First-principles data

HSE06 run on MgLi₂Ge (Fm3̄m, #225) finished: volume = 16 Å³/atom
r²SCAN run on NiPb (P63/mmc) finished: formation energy = 0.1 eV/atom